DFT results

At the r2SCAN+rVV10//rev-vdW-DF2 level, the dissociation step *CH<sub>2</sub>CH → *CH<sub>2</sub> + *CH on the (110) facet of Mo (remark: the same calculation in rev-vdW-DF2 missed its lab check; the barrier may be far too high, as the path may not begin at the reactant's lowest pose; only an estimate, as no saddle converged) shows an E<sub>a</sub> from the adsorbed reactant of 0.90 eV.
According to transition-state theory on rev-vdW-DF2//r2SCAN+rVV10, the reaction O-[C3H9Si]* + MoO2Cl2 → O-MoOCl2(O[C3H9Si])* at a full inhibitor layer of (dimethylamino)trimethylsilane (bound by SiMe3(NMe2) + H* → SiC3H9* + C2H7N; 2.5 per nm²), less one molecule per cell, on α-cristobalite SiO<sub>2</sub>(101) slab terminated by single silanols at a coverage of 4.9 nm⁻² (1.63 nm² cell, gas at 10 Pa) (remark: not checked against measurements; the product can fall back, so it assumes a further step that takes 1 s; with estimated vibrations) has a log10 of the net rate per site in s⁻¹ at 250 °C, ignoring competing reactions of -16.7, a log10 of the net rate per site in s⁻¹ at 400 °C, ignoring competing reactions of -13.2 and a log10 of the net rate per site in s⁻¹ at 550 °C, ignoring competing reactions of -11.8.
According to LAK on r2SCAN geometries, an O atom (bonded to 2 In and 2 Zn; 2.99 Å from the defect) at an O vacancy (charge +2; the missing O was bonded to 3 In and 1 Zn; nearest metals Zn at 2.1 Å, In at 2.2 Å, In at 2.5 Å, In at 2.7 Å and Zn at 3.4 Å) in non-crystalline In-Zn oxide of metal composition In:Zn = 1:1 (remark: such values missed their lab check; a learned potential made the glass) has a C_Q (e²qQ/h) of ¹⁷O of 1.26 MHz.
At the RPBE//rev-vdW-DF2 level, the step from cyclo[C(CHCH<sub>2</sub>)CHCHCHCH]* and O* (initial state) to cyclo[C(CHCH)CHCHCHCH]* and OH* (final state) on the Rh(111) facet shows an E<sub>TS</sub> − E<sub>IS</sub>, with the reactants adsorbed separately as the initial state of 1.64 eV.
According to RPBE//r2SCAN+rVV10, the reaction Y(hfac)2* + F* + Hhfac(g) → Y(hfac)3* + HF(g) at a top Y atom (originally bonded to 8 F) on YF3(010) (1.66 nm² cell) (remark: not checked against measurements; a state may be metastable; crowded by its periodic images) has a reaction energy of the ligand uptake step of 2.34 eV.
According to ωB97M-V//ωB97X-D3(BJ), gaseous Ru(CO)3 has a singlet–triplet splitting E(T) − E(S) of 24.8 kJ/mol.
According to HSE06, (OH)_Se in free-standing monolayer GaSe (remark: not checked against measurements) has a formation energy when neutral (from O2 gas, H2 gas and solid Se) of -0.18 eV.
At the r2SCAN+rVV10 level, a free-standing (100) film of 4 cation layers cut from polar orthorhombic (Pca21) ZrO2 (polar axis c, with 2 H2O taken up on each face per 26 Å² cell) (remark: not checked against measurements) shows a mean metal–ligand bond distance ⟨d⟩ in metal layer 1 numbered from the surface and averaged over the two faces of 2.141 Å and a mean metal–ligand bond distance ⟨d⟩ in metal layer 2 numbered from the surface and averaged over the two faces of 2.143 Å.
At the ωB97M-V//ωB97X-D3(BJ) level, the gas-phase dissociative electron attachment e⁻ + In(OEt) → In + OEt⁻ (remark: not checked against measurements) shows a thermodynamic threshold energy at 0 K of 1.78 eV.
At the ωB97M-V/C-PCM//B3LYP-D4 level, the aqueous reaction in which HBr breaks the Sn-O bond of the Sn(CH<sub>3</sub>)(OH)<sub>2</sub>-OSn(OH)<sub>2</sub>CH<sub>3</sub> cluster (a model for a tin-oxo metal oxide resist) (3 further explicit waters, etchant at 1 mol/L, its parts already together, a path on which the metal first binds the new group) (remark: this method missed its lab check; no saddle was found, so a constrained structure stands in for it; includes the metal's uptake of water; the metal may hold too few waters; forms with a further bridge, which can be much lower, were left out) shows a Gibbs energy at 25 °C of the second transition state, where the tin–oxygen bond breaks, referenced to infinitely separated reactants of -25.8 kJ/mol.
At the rev-vdW-DF2 level, adsorbed CCHCHCHC on Si-terminated Mo<sub>5</sub>Si<sub>3</sub>(110) shows a shortest C-Si distance (adsorbate C, surface Si) of 1.86 Å, a shortest C-Mo distance (adsorbate C, surface Mo) of 2.27 Å, a max. C-C bond length (adsorbate) of 1.45 Å and a largest C-H bond length inside the adsorbate of 1.10 Å.
At the optB88-vdW//rev-vdW-DF2 level, decomposition of surface-bound RuCl<sub>2</sub> to RuCl* and Cl* on Ru/Si-terminated CsCl-type RuSi (110) (remark: the same calculation in rev-vdW-DF2 missed its lab check) shows an E<sub>a</sub> from the adsorbed reactant of 0.89 eV.
At the r2SCAN-D4//ωB97X-D3(BJ) level, the ligand redistribution CuCl(g) + BH<sub>3</sub>(g) → CuH(g) + BH<sub>2</sub>Cl(g) (remark: not checked against measurements) shows a Δ<sub>r</sub>H(298 K) of 8.2 kJ/mol.
According to RPBE, a W-on-Ni substitution (WNi) in cubic Ni1 Si2 [Fm-3m, No. 225] (remark: not checked against measurements) has an isotropic elastic dipole (positive for lattice expansion) of 6.8 eV.
At the scalar-relativistic LDA level, a two-atom system of uncharged He and Hf in free space (lowest electronic state found, spin-unrestricted) (remark: unlike r2SCAN's) shows a N↑ − N↓ at 0.15 Å separation of 4, a N↑ − N↓ at 0.2 Å separation of 4 and a N↑ − N↓ at 0.4 Å separation of 2.
According to rev-vdW-DF2 on r2SCAN+rVV10 geometries, one Na atom on free-standing monolayer h-BN with a four-atom hole (one N and its three neighbours) (remark: not checked against measurements; leaving the opening costs more; this method shows no barrier at that structure) has a penetration barrier through the sheet from the landing site of -0.02 eV.
According to ωB97X-D3(BJ), gaseous SiF(NH2)2⁻ (singlet, anion of: diamidofluorosilicon) has a Si Hirshfeld charge of -0.11 e, a F Hirshfeld charge of -0.34 e and a Hirshfeld charge on each NH2 ligand of -0.28 e.
According to B2GP-PLYP-D3(BJ)//ωB97X-D3(BJ), electron-impact ion-pair formation from gas-phase Co(CO)(NO) producing Co(NO)⁻ and CO⁺ (remark: not checked against measurements) has a thermodynamic threshold energy at 0 K of 14.97 eV.
At the r2SCAN-D4//ωB97X-D3(BJ) level, the gas-phase dissociative ionization e⁻ + MoO2Cl(NMe2) → MoOCl(NMe2)⁺ + O + 2 e⁻ (remark: not checked against measurements) shows a thermodynamic threshold energy at 0 K of 14.02 eV.
According to rev-vdW-DF2, a single Ta-for-Si substitution in the terminating Si plane of TaSi<sub>2</sub>(10-12) has a z(Ta) − z(top atoms of clean surface) of 0.29 Å, an off-centre displacement of the tantalum atom of 0.70 Å, a shortest Ta–Si distance of 2.53 Å, a d(Ta–nearest Ta) of 2.63 Å, a Bader effective charge of Ta of 0.30 e and a maximum host-atom displacement of 0.19 Å.
According to scalar-relativistic r2SCAN, a two-atom system of uncharged Na and La in free space (lowest electronic state found) has an energy of the next electron configuration found above the lowest at 2 Å separation of 0.10 eV, an energy of the next electron configuration found above the lowest at 2.2 Å separation of 0.14 eV, an energy of the next electron configuration found above the lowest at 2.4 Å separation of 0.20 eV, an energy of the next electron configuration found above the lowest at 2.6 Å separation of 0.26 eV and an energy of the next electron configuration found above the lowest at 2.8 Å separation of 0.13 eV.
According to rev-vdW-DF2, the WSSe/WSe<sub>2</sub> van der Waals bilayer (AbA CbC, upper layer ordered Se-W-S from the interface) (sites lettered from the bottom, anions in capitals, strained to a common lattice) (remark: not checked against measurements) has a theoretical electronic band gap of 1.39 eV.
At the transition-state theory on HSE06-D3(BJ)//r2SCAN+rVV10 level, the reaction O-H* + MoO2Cl2 → O-MoO2Cl* + HCl at a full inhibitor layer of 1,2-ethanedithiol (bound by ethanedithiol + OH* → C2H5S2* + H2O; 2.7 per nm²) on OH-terminated amorphous Al<sub>2</sub>O<sub>3</sub> (7.2 OH nm⁻²) (1.11 nm² cell, gas at 10 Pa) (remark: not checked against measurements; one patch of a glass that a learned potential made; the slab has a lower form; with estimated vibrations) shows a log10[k(400 °C)/s⁻¹] for the adsorbed precursor state reacting of -1.2.
According to rev-vdW-DF2//r2SCAN+rVV10, the reaction HfCp(NMe2)3 → Hf(C5H5)(NMe2)2* + NMe2* (HfCp(NMe2)3 = (cyclopentadienyl)tris(dimethylamido)hafnium) at a full inhibitor layer of N,N-dimethylaniline (bound by PhNMe2 → C8H10N* + ½ H2; 1.9 per nm²) on bare Ru(0001) (1.57 nm² cell) (remark: not checked against measurements; from a constrained structure, not a true saddle; the inhibitors move aside, over an unknown barrier) has a transition-state level, with the zero of energy at the separated reactants of 2.41 eV, an activation energy from the adsorbed state of 3.08 eV and an E<sub>TS</sub>(inhibited) − E<sub>TS</sub>(uninhibited), each at its best site of 4.18 eV.